First-principles data

Mg substituting for Zn in Sc2RuZn2 in I4/mmm (1 in 10) was studied in HSE, where its density of states within about 0.4 eV of the Fermi energy equals 0.263 states/eV per atom.